{"formula": "Pt₄Zr₃P₄", "sg": "I4̄2m", "xc": "r2SCAN", "elastic constant C13 [GPa]": 107.9, "elastic constant C33 [GPa]": 164.0, "elastic constant C44 [GPa]": 52.36, "Poisson's ratio (Voigt–Reuss–Hill average)": 0.356, "isotropic aggregate VP [km/s]": 4.463, "transverse elastic wave velocity in the polycrystal [km/s]": 2.111}
{"formula": "In2Si2O7", "sg": "C2/m", "case": "at 3 GPa", "xc": "LDA", "calculated VBM–CBM gap [eV]": 3.04}